Zn6SnS7 (No. 160) was studied in WC, where its calculated minimum direct band gap equals 0.690 eV.